Computed values

Q: What does harmonic transition-state theory on rev-vdW-DF2 give for the reaction Al(CH3)I* → Al(CH3)* + I* on Al-terminated θ-CuAl2(001) (remark: this method missed its lab check on barriers)?
A: The log₁₀ of the forward rate constant k_f (s⁻¹) at 200 °C is 9.8, the log₁₀ of the forward rate constant k_f (s⁻¹) at 300 °C is 10.4, the log₁₀ of the forward rate constant k_f (s⁻¹) at 400 °C is 10.8 and the log₁₀(k_−1/s⁻¹), reverse step, per site with θ = 1 for each reacting adsorbate, T = 300 °C is 11.3.

Q: What does harmonic transition-state theory on rev-vdW-DF2 give for the reaction of surface-bound MoCl4 with one hydrogen adatom that leaves MoCl3 and HCl adsorbed on the Mo/N-terminated (001) face of beta-phase Mo2N (remark: this method missed its lab check on barriers; only an estimate, as no saddle converged)?
A: The log10(k_f/s⁻¹) at 200 °C, per site at unit coverages is -13.7, the log10(k_f/s⁻¹) at 300 °C, per site at unit coverages is -8.8, the log10(k_f/s⁻¹) at 400 °C, per site at unit coverages is -5.4 and the log₁₀(k_−1/s⁻¹), reverse step, per site with θ = 1 for each reacting adsorbate, T = 300 °C is 8.8.